rev-vdW-DF2 predicts that an ordered monolayer of the carboxylic acid C5H10O2 (R-COOH → RCOO* + H*, R = butyl, H* on a surface anion) on bare tetragonal SrTiO3(001), TiO2-ended (Γ = 4.95 molecules nm⁻², 3/cell) (remark: this kind of calculation missed its lab check; such tilts were far too large) has a mean tilt of the tails from the surface normal of 27.7 degrees.